Calculated properties

Formula & Symmetry & System & Method & Remark & Surface energy per unit area [J m⁻²] \\
\hline
monoclinic WO2 & P2_1, #4 & (320) surface & r2SCAN+U & may be polar & 1.76 \\
tetragonal Ba2AcSF5 & P4/nmm, #129 & (103) surface & r2SCAN & - & 0.51 \\
monoclinic TiSi8N12 & P2_1/m, #11 & (100) surface & r2SCAN & - & 2.37 \\
YRu2As2 & I4/mmm & (103) surface & r2SCAN & - & 1.10 \\